First-principles data

a dielectric-dependent hybrid + SOC run on junction between β-Al0.25In0.5Ga1.25O3 and β-AlGaO3, strained to β-Ga2O3 (010) (remark: this method failed a lab check: barrier for holes) finished: VBM of β-Al0.25In0.5Ga1.25O3 relative to β-AlGaO3 = 0.136 eV
HSE06 + SOC run on junction between Al0.375Ga0.625P0.625Sb0.375 and MgS1−xSex (x = 0.375), strained to AlAs (110) (remark: this method failed a lab check: barrier for electrons) finished: CBM of MgS0.625Se0.375 relative to Al0.375Ga0.625P0.625Sb0.375 = 0.147 eV